First-principles data

rhombohedral NaNdSe2 [R-3m] | r2SCAN and r2SCAN+rVV10 | static dielectric constant 14
orthorhombic MgO5SnSr2 [Cmc2_1] | r2SCAN | static dielectric constant 13
CsMnP4O12 [P21] | r2SCAN+U and HSE06 | static dielectric constant 6
Cu5MnF12 [C2/m] | PBEsol+U | static dielectric constant 7
beta-tin(II) tungstate | r2SCAN | static dielectric constant 15
monoclinic AgAuS4 [P2/c] | r2SCAN | static dielectric constant 14
tetragonal AgAlGeS4 [I-4] | r2SCAN | static dielectric constant 8
GdOBr [P4/nmm] | r2SCAN+rVV10 and HSE06 | static dielectric constant 12